According to GGA-PBEsol, Ga2NP (P3m1, no. 156) has an unscreened plasma energy averaged over polarisation directions of 1.783 eV, an in-plane Drude plasma frequency of 1.951 eV, a c-axis Drude plasma frequency of 1.389 eV, a (ρλ)_avg over directions of 74.04 10⁻¹⁶ Ω m², a resistivity–mean free path product in the basal plane of 57.74 10⁻¹⁶ Ω m² and a ρλ along the c-axis of 170.0 10⁻¹⁶ Ω m².

At the PET-OMat-S (machine-learned potential) level, Co2PtPdSi2 (P4mm, no. 99) (+0.75% uniaxial strain along [110]) shows an atomic volume of 13 Å^3/atom.